Calculated properties

| crystal | symmetry | functional | superconducting T_c within the isotropic approximation to Eliashberg theory [K] |
|---|---|---|---|
| Al2OsLi | Fm-3m, #225 | isotropic Eliashberg theory in PBEsol | 0.3 |
| SnAl2GaLa2 | Imm2, #44 | isotropic Eliashberg theory in PBEsol | 0.4 |
| Al6TiSc | Fm-3m, #225 | isotropic Eliashberg theory in PBEsol | 0.0 |
| GaAg3 | Pmmn, #59 | isotropic Eliashberg theory in r²SCAN | 0.6 |
| BaNF | C2/m, #12 | isotropic Eliashberg theory in PBEsol | 0.0 |
| Li2AgB | P-3m1 | isotropic Eliashberg theory in r²SCAN | 0.5 |
| GaHgCa2 | Fm-3m, #225 | isotropic Eliashberg theory in PBEsol | 0.4 |
| TiP-type HfP | P6_3/mmc, #194 | isotropic Eliashberg theory in PBEsol | 0.0 |
| TiHfN2 | I4_1/amd, #141 | isotropic Eliashberg theory in PBEsol | 11.6 |
| ZrScN2 | P4/mmm, #123 | isotropic Eliashberg theory in PBEsol | 0.6 |
| ZrCu3Se4 | P-43m, #215 | isotropic Eliashberg theory in PBEsol | 0.1 |
| PtCuBe2 | I4/mmm | isotropic Eliashberg theory in r²SCAN | 1.7 |
| Ir2SrSi2 | I4/mmm, #139 | isotropic Eliashberg theory in PBEsol | 0.0 |
| Cd3MgBa2 | R-3m, #166 | isotropic Eliashberg theory in PBEsol | 5.7 |
| In5IrCa | P4/mmm, #123 | isotropic Eliashberg theory in PBEsol | 0.0 |
| TcZrSi | P-62m, #189 | isotropic Eliashberg theory in PBEsol | 0.0 |